compound & symmetry & system & functional & remark & result \\
\hline
wurtzite GaN & P63mc & interstitial W, charge +2, spin 1, about Cs symmetry, nucleus: N with 4 Ga at 1.99 to 2.00 Å and 1 W at 2.54 Å, 2.54 Å from the atom with the most spin & DFT-HSE06 & - & isotropic ¹⁴N hyperfine coupling a 13.8 MHz; axial ¹⁴N hyperfine coupling b (A∥ = a + 2b) 0.96 MHz; quadrupole coupling eQVzz/h of ¹⁴N 0.30 MHz; field-gradient asymmetry η 0.24; net spin on the atom (in its Voronoi cell) 0.070 electrons; net s spin on the atom (in its PAW sphere) 0.009 electrons \\
w-AlN & - & vacancy on the Al sublattice adjacent to Sc incorporated on the Al sublattice, charge -1, spin 1, about Cs symmetry, nucleus: N with 4 Al at 1.88 to 1.90 Å, 2.9 Å from the atom with the most spin, mean of 2 alike & r2SCAN on HSE06 geometries & in a test radical the isotropic part was over 25% off the all-electron value & isotropic ¹⁴N hyperfine coupling a 2.19 MHz; axial ¹⁴N hyperfine coupling b (A∥ = a + 2b) 1.13 MHz \\
cubic BN & - & vacancy on the B sublattice adjacent to O incorporated on the N sublattice, charge +1, spin 3/2, about C3v symmetry, nucleus: N with 4 B at 1.57 Å, 2.41 Å from the atom with the most spin, mean of 3 alike & PBEsol on HSE06 geometries & a state with opposed spins is lower; not HSE06's ground state & isotropic ¹⁴N hyperfine coupling a 2.16 MHz; axial ¹⁴N hyperfine coupling b (A∥ = a + 2b) 1.15 MHz; quadrupole coupling eQVzz/h of ¹⁴N 0.27 MHz; net spin on the atom (in its Voronoi cell) 0.058 electrons \\